Task: estimate the DFT (PBEsol) result for TeSe in F-43m.
Answer: density ρ 4.741 g/cm³, average nearest-neighbour interatomic distance 2.864 Å, cell parameter a 6.614 Å and min. NN distance for Te 2.864 Å